Calculated properties

Q: What does r2SCAN+rVV10 give for the NiGe(001)/Cu3Au(100) interface?
A: The work of separation per unit area is 2.79 J m⁻², the shortest interfacial contact distance is 2.31 Å and the ΔΦ (NiGe relative to Cu3Au) is -0.0252 eV.

Task: estimate the r2SCAN+rVV10 result for the Ag3Sn(001)/SrCaGe(100) interface, fit 3.
Answer: shortest interfacial contact distance 2.84 Å and interface dipole barrier 2.14 eV

Q: What does DFT-r2SCAN give for a (1 0 2)-oriented ZrCuSiP surface (P4/nmm)?
A: The work function is 4.16 eV.

Task: estimate the HSE06 with spin–orbit coupling result for an AlAsSb (12.5% Sb)/GaAsSb (56.25% Sb) heterostructure, coherently strained to (001)-oriented InP.
Answer: CBO (GaAs0.4375Sb0.5625 − AlAs0.875Sb0.125) -0.106 eV, VBO (AlAs0.875Sb0.125 − GaAs0.4375Sb0.5625) -0.738 eV, calculated bandgap of AlAs0.875Sb0.125 1.54 eV and calculated bandgap of GaAs0.4375Sb0.5625 0.693 eV

Task: estimate the r2SCAN+rVV10 result for the ZrRu(110)/LaLuO3(100) interface (remark: this method failed a lab check: work of separation).
Answer: work of separation per unit area 2.22 J m⁻²

Experiment gives InSb (F-43m) a shear modulus of 23 GPa (isotropic average). Experiment gives InSb (zincblende, F-43m) a Young's modulus of 61.9 GPa (isotropic polycrystal average).
Task: estimate the DFT-r2SCAN result for wurtzite InSb (P63mc).
Answer: G-modulus 22 GPa and modulus of elasticity in tension 57 GPa

Q: What does r2SCAN+rVV10 give for the V(110)/V2GaC(0001) interface?
A: The work of separation per unit area is 5.40 J m⁻², the shortest interfacial contact distance is 2.41 Å and the ΔΦ (V relative to V2GaC) is 0.156 eV.

Task: estimate the r2SCAN+rVV10 result for P4/mmm MnAl(201) on F-43m InSb(110).
Answer: shortest interfacial contact distance 2.64 Å and interface dipole barrier 0.0736 eV

Task: estimate the r2SCAN with HSE06 band edges result for BaPb deposited on a-ZrO2 (remark: a learned potential made the glass; doubtful).
Answer: hole barrier height 4.35 eV

Q: What does r2SCAN+rVV10 give for the cubic CdSe(100)/hexagonal MoTe2(0001) interface, fit 2?
A: The work of separation per unit area is 0.323 J m⁻², the shortest interfacial contact distance is 3.15 Å and the interface dipole barrier is 0.451 eV.

Q: What does r2SCAN+rVV10 with HSE06 band edges give for a film of Au(100) on Ca4As2O(001) (remark: this method failed a lab check: a barrier's change between two metals on one substrate)?
A: The electron barrier height is 0.864 eV and the hole barrier height is 0.996 eV.

As measured, SiTe (amorphous) has an optical gap of 1.24 eV (mobility edge to mobility edge transition, pump-probe reflectivity).
Task: estimate the DFT-HSE06 result for SiTe (Cmc2_1).
Answer: calculated VBM–CBM gap 0.99 eV

Task: estimate the r2SCAN+rVV10 result for the Mo3Al2C(100)/MgO(100) interface (remark: this method failed a lab check: work of separation).
Answer: work of separation per unit area 1.61 J m⁻²

Q: What does DFT-r2SCAN give for SbTi deposited on a-ZrO2 (remark: a learned potential made the glass; this method failed a lab check: effective work function on HfO₂)?
A: The WF_eff is 3.89 eV.

Task: estimate the a dielectric-dependent hybrid with spin–orbit coupling result for a β-Al1.25In0.25Ga0.5O3/β-Al1.5In0.25Ga0.25O3 heterostructure, coherently strained to (001)-oriented β-Ga2O3.
Answer: CBO (β-Al1.5In0.25Ga0.25O3 − β-Al1.25In0.25Ga0.5O3) 0.205 eV, calculated bandgap of β-Al1.25In0.25Ga0.5O3 5.92 eV and calculated bandgap of β-Al1.5In0.25Ga0.25O3 6.21 eV

Task: estimate the r2SCAN+rVV10 result for single-layer PdSe2 on a Pd(110) electrode (remark: the sheet didn't stay whole).
Answer: work per unit area to rigidly separate the interface 2.02 J m⁻², vertical distance between the monolayer and the surface 1.79 Å, contact work function 4.82 eV and vacuum level (VL) shift due to the added sheet 0.161 eV

Task: estimate the r2SCAN+rVV10 result for P42/mnm TaO2(110) on P63/mmc Li3P(0001) (remark: this method failed a lab check: work of separation).
Answer: work of separation per unit area 1.25 J m⁻²

Task: estimate the a dielectric-dependent hybrid with spin–orbit coupling result for a β-AlGaO3/β-Al0.75In0.25GaO3 heterostructure, coherently strained to (−201)-oriented β-Ga2O3.
Answer: CBO (β-Al0.75In0.25GaO3 − β-AlGaO3) -0.289 eV, calculated bandgap of β-AlGaO3 6.05 eV and calculated bandgap of β-Al0.75In0.25GaO3 5.53 eV

Task: estimate the r2SCAN+rVV10 with HSE06 band edges result for a vertical GeI2/In2Se3-oct heterostructure of monolayers (remark: this method failed a lab check: barrier for holes).
Answer: VBO (In2Se3-oct − GeI2) -0.571 eV

Q: What does r2SCAN+rVV10 with HSE06 band edges give for the RbYS2(0001)/HfS2(0001) heterojunction?
A: The VBO (RbYS2 − HfS2) is 1.23 eV and the CBO (RbYS2 − HfS2) is 2.61 eV.

Q: What does DFT-r2SCAN give for W3Mn deposited on a-HfSiO4 (remark: a learned potential made the glass; this method failed a lab check: effective work function on HfO₂)?
A: The WF_eff is 4.25 eV.

Task: estimate the r2SCAN+rVV10 result for TiAl(101) on LaAlO3(11−20) (rhombohedral perovskite structure) (remark: this method failed a lab check: a work of adhesion's change between two substrates).
Answer: interface separation energy 1.83 J m⁻², interfacial work of adhesion (bounded above by 2γ of the metal) 1.83 J m⁻² and equilibrium wetting angle θeq 96.2 °

Q: What does r2SCAN+rVV10 with HSE06 band edges give for single-layer Bi2Te3 on a TiN(100) electrode (remark: this method failed a lab check: a barrier's change between two contacts, against spectra)?
A: The hole barrier height is 1.61 eV.

Task: estimate the r2SCAN+rVV10 result for the Cr2AlC(0001)/CaIn2P2(0001) interface.
Answer: shortest interfacial contact distance 2.56 Å and interface dipole barrier 0.212 eV